Calculated properties

compound, case, method, remark, result
amorphous SiO2 with 4.1 OH per nm², "etch step (*O)3Si(OH) + HBr(g) → (*O)3SiBr + H2O(g) (HBr replacing OH), at a site where one Si atom starts bonded to O at 1.59, O at 1.61, O at 1.64, O at 1.65 Å, 1.45 nm² cell", r2SCAN+rVV10, "one patch of a glass that a learned potential made; one site of one small amorphous model; the surface is metastable, as it has a lower form", "length of the Si–Br bond formed in the reaction, in the product geometry 2.18 Å"
surface reaction SiHI3* → SiI3* + H* on the Ni-terminated δ-Ni2Si(100) surface (axes b < a < c), -, rev-vdW-DF2, it probably has a faster way to split, "Si-H bond length in the transition state (breaking bond) 2.07 Å; imaginary frequency of the transition state (magnitude, rigid slab) 177 cm-1; net adsorbate charge at the transition state from Bader analysis -0.04 e; E_ZPE(TS) − E_ZPE(IS) -0.03 eV"